crystal; space group; case; method; result
BeZn₄S₅; I-4m2; (100)-oriented surface, 7.4 Å film; hybrid DFT (HSE06); E_vac − E_CBM 2.84 eV
Mg₈Au₃Sn₂; Cmmm; -; r2SCAN+D3(BJ); mean density of states in a window of roughly ±0.4 eV centred on EF 0.285 states/eV per atom
BSi2P; I-42d; -; DFT-LDA; formation energy from the elements -0.18 eV atom⁻¹
ilmenite-type ZnSnO₃; R-3; Co(Zn) defect, 12.5% Co; DFT (PBEsol); "total spin moment per cell 3.074 μ_B; maximum site-projected spin moment 2.559 μ_B"
Ga4TeSeS2; Pm; -; PET-OMat-S+D3(BJ) (machine-learned potential); formation energy from the elements -0.55 eV atom⁻¹
Sr₂Pt₄Ga₃Sb; P-4m2; Sb(Ga)⁰ defect (5-fold site), 30-atom cell, from the pure elements; DFT (r2SCAN); formation enthalpy 0.28 eV
Ir2Rh; I41/amd; (001) surface, 11.4 Å film; optB88-vdW; calculated band gap Eg 0.00 eV
AgBS2; P21; (001) surface, 14.2 Å film; hybrid DFT (HSE06); calculated band gap Eg 2.15 eV
NaBaSrO₆At; F-43m; -; DFT (r2SCAN); formation energy from the elements -1.91 eV atom⁻¹
Cs₂SnZn₂Te₄; C2/m; (010)-oriented surface, 4.5 Å film; DFT (r2SCAN); calculated smallest direct gap 1.700 eV
Heusler FeCo₂Ge; Fm-3m; Mg(Co) defect, 6.25% Mg; DFT (PBEsol); "mean density of states in a window of roughly ±0.4 eV centred on EF 1.028 states/eV per atom; electron spin polarization in an energy window around EF -63.87 %; total spin moment per cell 41.72 μ_B; maximum site-projected spin moment 2.815 μ_B"
Pt₄Ag₅; I4/mmm; V(Pt)⁰ defect, 27-atom cell; r2SCAN-L; mean density of states in a window of roughly ±0.4 eV centred on EF 0.609 states/eV per atom